Computed values

[r²SCAN+D3(BJ)] GeH₄ in I4̄3m, at 1 GPa (remark: doubtful): hole conductivity effective mass (directional harmonic mean) = 0.936 m0
[r²SCAN] Cu2HgTiS4 in I-42m, +1.5% uniaxial strain along [100] (remark: doubtful: two programs disagree under PBEsol): hole conductivity effective mass (directional harmonic mean) = 1.078 m0
[rVV10] C₆H₁₈I₂N₂Pd in C2/m (remark: doubtful): hole conductivity effective mass (directional harmonic mean) = 1.830 m0
[GGA-PBEsol] Na₃AlF₆ in I4/mmm (remark: doubtful): hole conductivity effective mass (directional harmonic mean) = 5.394 m0
[GGA-PBEsol] tetragonal KNbO₃, +5.4% shear strain between [110] and [001] (remark: doubtful): hole conductivity effective mass (directional harmonic mean) = 1.486 m0
[r²SCAN] fluorite CaF₂, +1% uniaxial strain along [111], other dimensions held: hole conductivity effective mass (directional harmonic mean) = 2.009 m0, E_strain = 0.559 meV per atom, applied uniaxial stress (σ > 0 for tension) = 1.319 GPa
[DFT-LDA] Sn₄TeS₇ in P3m1, +3% biaxial strain in the (0001) plane: hole conductivity effective mass (directional harmonic mean) = 0.478 m0, E_strain = 15.59 meV per atom, ⟨σ∥⟩ (tension positive) = 3.474 GPa
[r²SCAN] ZnGaAlS4 in I-4, +2.4% biaxial strain in the (001) plane, other dimensions held: hole conductivity effective mass (directional harmonic mean) = 0.688 m0, E_strain = 7.259 meV per atom, ⟨σ∥⟩ (tension positive) = 2.364 GPa